Simulation summary

When Fe2NiPdTe8 [C2/m] is calculated with MACE-MPA-0 (machine-learned potential) (remark: without LO-TO splitting), the highest-frequency Γ mode without LO–TO splitting is 196 cm⁻¹.
We ran DFT (PBEsol) on Pt3PdCo4 [P4mm] (ferromagnetic) and found that its near-Fermi-level density of states (DOS, window half-width ≈ 0.2 eV) is 0.981 states/eV per atom, its spin polarization near the Fermi level is -56.56 % and its maximum spin magnetic moment on a single atom is 1.879 μ_B.